First-principles data

r²SCAN gives an Au-on-Ta substitution in C40 tantalum disilicide in P6_422, no. 181 (doped with 5.56% gold) an electronic density of states near the Fermi level (within about 0.4 eV) of 0.287 states/eV per atom.
MACE-MPA-0 (machine-learned potential) gives a neutral missing P atom (next to 1 B) in Ga3Al2B3P8 in P222, no. 16 (32-site supercell, all Δμ = 0 relative to the elemental phases) a formation energy E_f of 1.82 eV.